First-principles data

According to RPBE on r2SCAN geometries, Co diffusing by the vacancy mechanism in AlRh (space group Pm-3m, cubic) (substitutional on the Al site, paired with V_Al) (remark: the same calculation in r2SCAN missed its lab check) has a Q at fixed vacancy concentration of 2.38 eV.
At the optB86b-vdW on r2SCAN geometries level, Ir diffusing by the vacancy mechanism in AlNi (space group Pm-3m, cubic) (starting from Ir_Al + V_Al, lowest-energy pair with Ir moved to the Ni site) (remark: the same calculation in r2SCAN missed its lab check; a lower, disordered structure isn't counted; an upper bound) shows a Q at fixed vacancy concentration of 1.71 eV.
At the PBEsol on r2SCAN geometries level, Y migration by the vacancy mechanism in ZrB2 (space group P6/mmm) (on Zr's site, paired with a vacancy of Zr) (remark: the same calculation in r2SCAN missed its lab check; may not be converged with the cell's size) shows a Q at fixed vacancy concentration of 6.26 eV.
At the RPBE on r2SCAN geometries level, Zn diffusing by the vacancy mechanism in NNb (space group P-6m2, hexagonal) (substitutional on the N site, paired with V_N) (remark: the same calculation in r2SCAN missed its lab check) shows a Q at fixed vacancy concentration of 2.13 eV.
At the optB86b-vdW on r2SCAN geometries level, Cu diffusing by the vacancy mechanism in RhSi (space group Pnma, orthorhombic) (at a Si lattice site with a paired Si vacancy, cell axes ordered b < a < c) (remark: the same calculation in r2SCAN missed its lab check) shows a Q at fixed vacancy concentration of 0.35 eV.
At the PBEsol on r2SCAN geometries level, Au diffusing by the vacancy mechanism in Si2Zr (space group Cmcm, orthorhombic) (on Zr's site, paired with a Zr vacancy, axes c < a < b) (remark: the same calculation in r2SCAN missed its lab check) shows a Q at fixed vacancy concentration of 3.59 eV.
At the PBEsol on r2SCAN geometries level, Pt diffusing by the vacancy mechanism in Al3Ni2 (space group P-3m1, trigonal) (substitutional on the Al site, paired with V_Al) (remark: the same calculation in r2SCAN missed its lab check; an upper bound) shows a Q at fixed vacancy concentration of 0.90 eV.
At the optB86b-vdW on r2SCAN geometries level, Cu diffusing by the vacancy mechanism in Al3Ru2 (space group I4/mmm, tetragonal) (substitutional on the Ru site, paired with V_Ru) (remark: the same calculation in r2SCAN missed its lab check; an upper bound) shows a Q at fixed vacancy concentration of 2.85 eV.
According to PBEsol on r2SCAN geometries, In diffusing by the vacancy mechanism in AlOs (space group Pm-3m, cubic) (substitutional on the Al site, paired with V_Al) (remark: the same calculation in r2SCAN missed its lab check; an upper bound) has a Q at fixed vacancy concentration of 3.61 eV.
At the PBEsol on r2SCAN geometries level, Si diffusing by the vacancy mechanism in B2Hf (space group P6/mmm, hexagonal) (substitutional on the Hf site, paired with V_Hf) (remark: the same calculation in r2SCAN missed its lab check; may not be converged with the cell's size) shows a Q at fixed vacancy concentration of 3.97 eV.
At the optB86b-vdW on r2SCAN geometries level, Zr diffusing by the vacancy mechanism in AlMo3 (space group Pm-3n, cubic) (substitutional on the Mo site, paired with V_Mo) (remark: the same calculation in r2SCAN missed its lab check; an upper bound) shows a Q at fixed vacancy concentration of 3.17 eV.
According to RPBE on r2SCAN geometries, Cd diffusing by the vacancy mechanism in CoSi2 (space group Fm-3m, cubic) (substitutional on the Si site, paired with V_Si) (remark: the same calculation in r2SCAN missed its lab check; a structure wasn't relaxed in its final electronic state) has a Q at fixed vacancy concentration of 0.77 eV.
According to PBEsol on r2SCAN geometries, Pd diffusing by the vacancy mechanism in MoSi2 (space group I4/mmm, tetragonal) (substitutional on the Mo site, paired with V_Mo) (remark: the same calculation in r2SCAN missed its lab check; may not be converged with the cell's size; an upper bound) has a Q at fixed vacancy concentration of 5.92 eV.
According to optB86b-vdW on r2SCAN geometries, Y diffusing by the vacancy mechanism in B2Ti (space group P6/mmm, hexagonal) (substitutional on the Ti site, paired with V_Ti) (remark: the same calculation in r2SCAN missed its lab check; may not be converged with the cell's size) has a Q at fixed vacancy concentration of 5.86 eV.
According to PBEsol on r2SCAN geometries, Hf diffusing by the vacancy mechanism in CTa (space group Fm-3m, cubic) (substitutional on the Ta site, paired with V_Ta) (remark: the same calculation in r2SCAN missed its lab check) has a Q at fixed vacancy concentration of 5.76 eV.
According to optB86b-vdW on r2SCAN geometries, La diffusing by the vacancy mechanism in AlRu (space group Pm-3m, cubic) (substitutional on the Al site, paired with V_Al) (remark: the same calculation in r2SCAN missed its lab check; a structure wasn't relaxed in its final electronic state; an upper bound; the vacancy wasn't relaxed in its final electronic state) has a Q at fixed vacancy concentration of 2.60 eV.
At the RPBE on r2SCAN geometries level, Co diffusing by the vacancy mechanism in Ni3Si (space group Pm-3m, cubic) (substitutional on the Ni site, paired with V_Ni) (remark: the same calculation in r2SCAN missed its lab check; an upper bound) shows a Q at fixed vacancy concentration of 0.97 eV.
At the optB86b-vdW on r2SCAN geometries level, Ir diffusing by the vacancy mechanism in NNb2 (space group P-31m, trigonal) (substitutional on the Nb site, paired with V_Nb) (remark: the same calculation in r2SCAN missed its lab check) shows a Q at fixed vacancy concentration of 2.36 eV.
According to PBEsol on r2SCAN geometries, Re diffusing by the vacancy mechanism in RuSi (space group Pm-3m, cubic) (substitutional on the Ru site, paired with V_Ru) (remark: the same calculation in r2SCAN missed its lab check) has a Q at fixed vacancy concentration of 4.47 eV.
According to PBEsol on r2SCAN geometries, Ir diffusing by the vacancy mechanism in Si2W (space group I4/mmm, tetragonal) (starting from Ir_Si + V_Si, lowest-energy pair with Ir moved to the W site) (remark: the same calculation in r2SCAN missed its lab check; may not be converged with the cell's size; an upper bound; sensitive to the numerical settings) has a Q at fixed vacancy concentration of 0.33 eV.
At the optB86b-vdW on r2SCAN geometries level, Hf diffusing by the vacancy mechanism in Al3Nb (space group I4/mmm, tetragonal) (substitutional on the Al site, paired with V_Al) (remark: the same calculation in r2SCAN missed its lab check; an upper bound) shows a Q at fixed vacancy concentration of 1.01 eV.
At the RPBE on r2SCAN geometries level, Cr diffusing by the vacancy mechanism in IrSi (space group Pnma, orthorhombic) (at an Ir lattice site with a paired Ir vacancy, cell axes ordered b < a < c) (remark: the same calculation in r2SCAN missed its lab check) shows a Q at fixed vacancy concentration of 2.71 eV.
At the RPBE on r2SCAN geometries level, Sn diffusing by the vacancy mechanism in B2Nb (space group P6/mmm, hexagonal) (substitutional on the Nb site, paired with V_Nb) (remark: the same calculation in r2SCAN missed its lab check) shows a Q at fixed vacancy concentration of 4.40 eV.
At the PBEsol on r2SCAN geometries level, Ge diffusing by the vacancy mechanism in CW2 (space group P-31m, trigonal) (substitutional on the W site, paired with V_W) (remark: the same calculation in r2SCAN missed its lab check) shows a Q at fixed vacancy concentration of 1.87 eV.